Calculated properties

Crystal  Space group  System  experiment  Theory  Remark  Result
Mo<sub>2</sub>TiS<sub>6</sub>  #162  with the lattice vectors of Hf<sub>2</sub>TiS<sub>6</sub>  -  DFT (LDA)  -  magnetic moment per atom 0.0 μ_B/atom
Pd2TeSeS2  P1  ordering with P1 symmetry, 44% of pairs unlike  -  hybrid DFT (HSE06)  doubtful: it includes the strain energy of another functional's geometry  E − E(P21 ordering) 3.811 meV per atom
Mg<sub>2</sub>SiO<sub>4</sub>  #12  -  Mg2SiO4 (olivine): refractive index 1.651 (at 589 nm, mean index)  hybrid DFT (HSE06)  -  lowest photon energy hν with α ≥ 10 μm⁻¹ 7.410 eV; R at 589 nm 6.577 %; real part of the complex refractive index at 589 nm 1.690; extinction coefficient at 589 nm 0.000; real part of the complex refractive index at 193 nm 1.921; extinction coefficient at 193 nm 0.040
Pd<sub>6</sub>CoAl<sub>2</sub>  #69  -  -  DFT (LDA)  -  magnetic moment per atom 0.2 μ_B/atom
Pb<sub>2</sub>Sn<sub>2</sub>MgCdTe<sub>6</sub>  #5  -  -  DFT (r2SCAN)  -  E<sub>f</sub> -0.5 eV atom⁻¹
Cu<sub>5</sub>Pb  #12  -  -  DFT (r2SCAN)  -  D(E) averaged from about 0.2 eV below to about 0.2 eV above E<sub>F</sub> 0.289 states/eV per atom
C<sub>4</sub>H<sub>5</sub>NO<sub>4</sub>Se  #2  -  -  HSE06+D3(BJ)  -  atomic volume 11 Å^3/atom
SrCa<sub>2</sub>YTe<sub>4</sub>  #10  -  -  DFT (r2SCAN)  -  Θ<sub>D</sub> (elastic) 244.4 K
ScIn3S6  R-3  +0.5% biaxial strain in the (10-10) plane  -  DFT (PBEsol)  -  average electron effective mass 0.15 m0
LaNiSb2  P4/nmm  -  -  PBEsol+DMFT  -  maximum dynamically screened moment of a d shell in the paramagnetic state 0.079 μB; largest instantaneous d-shell moment m<sub>inst</sub> 0.956 μB; m*/m<sub>band</sub> 1.199
MgIn<sub>2</sub>  #139  +4.5% axial strain in the [110] direction  -  DFT (r2SCAN)  -  lowest optical phonon frequency at Γ (imaginary shown as negative) 35.10 cm⁻¹
CsKOsO<sub>4</sub>  #82  -  -  DFT (PBEsol)  without LO-TO splitting  maximum zone-center phonon frequency (no LO-TO splitting) 879 cm⁻¹
AlGaS<sub>3</sub>  #25  -  -  PET-OMAD-S (machine-learned potential)  -  E<sub>f</sub> -0.9 eV atom⁻¹
Co<sub>7</sub>Pb  #139  -  -  MACE-MPA-0 (machine-learned potential)  -  Voigt–Reuss–Hill shear modulus 63.78 GPa; modulus of elasticity (Hill average) 170.2 GPa; elastic stiffness constant C<sub>11</sub> 253.9 GPa; elastic stiffness constant C<sub>12</sub> 122.8 GPa; elastic stiffness constant C<sub>13</sub> 149.0 GPa; elastic stiffness constant C<sub>33</sub> 199.4 GPa
Fe2Pd5  C2/c  -0.8% uniaxial strain along [010]  -  DFT (PBEsol)  -  magnetic moment per atom 1.1 μ_B/atom
MgPb<sub>3</sub>TeS<sub>2</sub>Se  #1  1.5 GPa  -  DFT (PBEsol)  doubtful: the gap is so narrow that the bands may be inverted  average electron effective mass 0.22 m0
C8H7NSe2  P21  -  -  HISS  doubtful  hole eff. mass (directional harmonic avg.) 2.272 m0
Ti<sub>2</sub>Nb<sub>2</sub>CrN<sub>5</sub>  #166  43% unlike-species pairs, R-3m ordering  -  HISS  -  max. atomic spin moment m<sub>s</sub> 2.522 μB
PuTl3  Pm-3m  +4.5% biaxial strain in the (111) plane  -  hybrid DFT (HSE06)  -  atomic volume 29 Å^3/atom
Nb2Co3Cu  R-3m  +2% biaxial strain in the (10-10) plane, other dimensions held  -  DFT (r2SCAN)  -  D(E) averaged from about 0.2 eV below to about 0.2 eV above E<sub>F</sub> 1.313 states/eV per atom; strain-induced change in total energy 16.76 meV per atom; mean in-plane stress σ<sub>∥</sub> (positive = tensile) 10.05 GPa
ZrNi<sub>3</sub>Ge<sub>2</sub>  #194  -  -  PET-OMat-S (machine-learned potential)  -  atomic volume 14 Å^3/atom
Al<sub>2</sub>SSe<sub>2</sub>  #9  -0.5% axial strain in the [001] direction  -  DFT (r2SCAN)  -  hole eff. mass (directional harmonic avg.) 1.529 m0; strain-induced change in total energy 0.153 meV per atom; longitudinal stress in uniaxial tension (+) or compression (−) -0.375 GPa
La3Ga5SnO14  P321  -  band gap 4.6 eV (langasite family)  r2SCANh  -  calculated minimum direct band gap 5.071 eV
C14 TaCo2  P63/mmc  +3.6% biaxial strain in the (10-10) plane, other dimensions held  -  DFT (PBEsol)  -  calculated bandgap energy 0.0 eV
L12 Fe<sub>3</sub>Ge  -  -  saturation moment per atom 1.65 μB (cubic)  DFT (r2SCAN)  -  magnetic moment per atom 2.0 μ_B/atom
Cu<sub>2</sub>SnS<sub>2</sub>Te  #44  -  -  PET-OMat-S (machine-learned potential)  -  E<sub>f</sub> -0.3 eV atom⁻¹
Li2YScS4  P2/m  -  -  DFT (r2SCAN)  -  atomic volume 19 Å^3/atom
HfCuGeSi  #129  -  -  MACE-MPA-0 (machine-learned potential)  -  elastic stiffness constant C<sub>44</sub> 92.22 GPa; VRH Poisson's ratio 0.244; aggregate compressional wave velocity V<sub>P</sub> 5.018 km/s; polycrystalline transverse sound velocity 2.918 km/s; Θ<sub>D</sub> (elastic) 384.2 K
Sr<sub>3</sub>TiGeO<sub>7</sub>  #107  -  -  DFT (PBEsol)  -  static dielectric constant 44
NiTeBr  #160  with the lattice vectors of RhTeBr  -  rVV10  -  D(E) averaged from about 0.2 eV below to about 0.2 eV above E<sub>F</sub> 0.955 states/eV per atom; avg. Fermi velocity v<sub>F</sub> 2.776 10⁵ m/s; near-E<sub>F</sub> spin polarization 8.63 %; max. atomic spin moment m<sub>s</sub> 0.419 μB
ordered GaAs<sub>0.75</sub>Sb<sub>0.25</sub>  #115  -  -  DFT (r2SCAN)  -  Θ<sub>D</sub> (elastic) 322.3 K
Ti<sub>2</sub>Nb<sub>4</sub>Mo<sub>8</sub>AlAg  #12  -  -  MACE-MPA-0 (machine-learned potential)  -  atomic volume 17 Å^3/atom